DFT results

We ran r2SCAN on Mo4NbTaP6 in Cm, #8 ((100) in-plane biaxial strain of -3%) (remark: doubtful: the average over energy may be far from the value at the Fermi level itself, and can even change the other way) and found that its density of states within about 0.4 eV of the Fermi energy is 0.415 states/eV per atom.

When NbBiTe4 in P21/m, #11 (under 3 GPa pressure) is calculated with PBE+D3(BJ), the density of states within about 0.4 eV of the Fermi energy is 0.566 states/eV per atom.

We ran PBE on NbHf3O8 in C222 (+2.4% uniaxial strain along [100]) and found that its density of states within about 0.4 eV of the Fermi energy is 0.327 states/eV per atom.

We ran PBE on Ga6PAs3Sb2 in P3m1, #156 (using the In6PAs3Sb2 cell parameters) and found that its density of states within about 0.4 eV of the Fermi energy is 0.478 states/eV per atom.

We ran PBE on Bi3Zr5Sb in P63/mcm, #193 and found that its density of states within about 0.4 eV of the Fermi energy is 0.652 states/eV per atom.

When Ni4CoSi10 in I4/mmm, #139 (-1% [100] uniaxial strain) is calculated with PBEsol, the density of states within about 0.4 eV of the Fermi energy is 0.235 states/eV per atom, the ΔE vs. the undeformed cell is 0.750 meV per atom and the σ_uniaxial (tensile > 0) is -1.425 GPa.

We ran rev-vdW-DF2 on W2C in Pbcn (-1.6% biaxial strain in the (001) plane) and found that its density of states within about 0.4 eV of the Fermi energy is 0.477 states/eV per atom.

We ran PBE on TiCrCN in Cm, #8 (+3.6% [010] uniaxial strain) and found that its density of states within about 0.4 eV of the Fermi energy is 0.291 states/eV per atom, its largest local spin magnetic moment μ_spin is 1.961 Bohr magnetons, its ΔE vs. the undeformed cell is 16.35 meV per atom and its σ_uniaxial (tensile > 0) is 15.61 GPa.

When Mo2WTiSi8 in I-4m2, #119 is calculated with PBE (remark: doubtful: the average over energy may be far from the value at the Fermi level itself, and can even change the other way), the density of states within about 0.4 eV of the Fermi energy is 0.315 states/eV per atom.

We ran r2SCAN+rVV10 on ordered Ta1.6Nb0.4Ge in C2/m, #12 (remark: doubtful: the cells may differ in a second way, such as a distortion that only some of them made, so their differences needn't come from the stated change) and found that its density of states within about 0.4 eV of the Fermi energy is 0.428 states/eV per atom.

When L12 AlFe3 in Pm-3m, #221 (non-spin-polarized) is calculated with r2SCAN+rVV10, the density of states within about 0.4 eV of the Fermi energy is 2.189 states/eV per atom.

When Nb4TaZrN6 in P3m1, #156 ((0001) in-plane biaxial strain of +1.5%) is calculated with PBEsol, the density of states within about 0.4 eV of the Fermi energy is 0.267 states/eV per atom, the ΔE vs. the undeformed cell is 10.15 meV per atom and the avg. in-plane stress (+ = tension) is 10.26 GPa.

We ran PBEsol on ZrSi5C4Ge2 in P3m1 and found that its density of states within about 0.4 eV of the Fermi energy is 0.269 states/eV per atom.

We ran LDA on Co12NbTi3 in Cmmm, #65 (-2.25% biaxial (010) strain at constant perpendicular cell length) and found that its density of states within about 0.4 eV of the Fermi energy is 1.213 states/eV per atom.

When WNbS4 in P-3m1, #164 is calculated with LDA (remark: doubtful), the density of states within about 0.4 eV of the Fermi energy is 0.344 states/eV per atom.

When Pt3ZrS4Se4 in P3m1, #156 is calculated with PBE+D3(BJ), the density of states within about 0.4 eV of the Fermi energy is 0.165 states/eV per atom.

We ran rSCAN on Ti2CN in C2/m, #12 and found that its density of states within about 0.4 eV of the Fermi energy is 0.300 states/eV per atom.

We ran r2SCAN on CrW3B8 in P3m1, #156 and found that its density of states within about 0.4 eV of the Fermi energy is 0.314 states/eV per atom.

When FeI2 in P-3m1 is calculated with r2SCAN+rVV10, the density of states within about 0.4 eV of the Fermi energy is 0.754 states/eV per atom and the largest local spin magnetic moment μ_spin is 3.506 Bohr magnetons. When it is measured, the ordered moment is 3.7 μB (CdI2 type, for Fe).

When Sc5Ru3 in P63/mcm is calculated with LDA (VWN), the density of states within about 0.4 eV of the Fermi energy is 0.731 states/eV per atom.

We ran PBEsol on Ni3B in Pnma (-1.2% uniaxial strain along [010]) and found that its density of states within about 0.4 eV of the Fermi energy is 0.886 states/eV per atom, its ΔE vs. the undeformed cell is 0.961 meV per atom and its σ_uniaxial (tensile > 0) is -2.771 GPa.

When LaIr3GeSi in P-6m2 is calculated with PBEsol, the density of states within about 0.4 eV of the Fermi energy is 0.292 states/eV per atom and the total-energy difference E − E(ordered P6/mmm) is 9.385 meV per atom.

We ran r2SCAN on VNb3O8 in Cmmm, #65 (-3% [010] uniaxial strain) (remark: not the ground state) and found that its density of states within about 0.4 eV of the Fermi energy is 0.296 states/eV per atom, its spin polarization near E_F is 69.67 %, its ΔE vs. the undeformed cell is 13.26 meV per atom and its σ_uniaxial (tensile > 0) is -12.35 GPa.

We ran PBEsol on WVNbS8 in Cm, #8 and found that its density of states within about 0.4 eV of the Fermi energy is 0.294 states/eV per atom.

We ran PBEsol on Cr6PSb5 in R32 (on the lattice of Cr6PAs5) and found that its density of states within about 0.4 eV of the Fermi energy is 0.744 states/eV per atom, its spin polarization near E_F is 10.30 % and its largest local spin magnetic moment μ_spin is 1.574 Bohr magnetons.

We ran PBEsol on InAlTi6C2 in Pmma, #51 ((100) in-plane biaxial strain of +3%) and found that its density of states within about 0.4 eV of the Fermi energy is 0.729 states/eV per atom, its ΔE vs. the undeformed cell is 23.74 meV per atom and its avg. in-plane stress (+ = tension) is 9.051 GPa.

When Au3Fe3O8 in R32, #155 is calculated with PBE, the density of states within about 0.4 eV of the Fermi energy is 0.588 states/eV per atom, the spin polarization near E_F is -57.06 % and the largest local spin magnetic moment μ_spin is 2.466 Bohr magnetons.

When PdSeS in Pca21 (+2% biaxial strain in the (001) plane) is calculated with PBEsol (remark: doubtful), the density of states within about 0.4 eV of the Fermi energy is 0.318 states/eV per atom.

We ran PBEsol on NaVPO5 in C2/c (no spin) and found that its density of states within about 0.4 eV of the Fermi energy is 0.476 states/eV per atom and its total energy referenced to the ferromagnetically initialised calculation is 207.0 meV per V atom.

We ran PBEsol on TiHf5N6 in P2/m, #10 and found that its density of states within about 0.4 eV of the Fermi energy is 0.314 states/eV per atom.

When ordered Zr0.5Ti0.5N in P3m1, #156 ((0001) in-plane biaxial strain of -0.5%) is calculated with LDA, the density of states within about 0.4 eV of the Fermi energy is 0.365 states/eV per atom, the ΔE vs. the undeformed cell is 0.795 meV per atom and the avg. in-plane stress (+ = tension) is -2.458 GPa.

We ran r2SCAN on GaInBSb3 in Cm, #8 and found that its density of states within about 0.4 eV of the Fermi energy is 0.086 states/eV per atom.